Computed values

When Zr4Nb4Al3Ga (space group Amm2) is calculated with r2SCAN (remark: doubtful: the cell and its end members may not have kept one structure), the energy of mixing ΔE_mix (reference states: ZrNbGa and ZrNbAl, both in space group I4/mmm) is 0.713 meV/atom.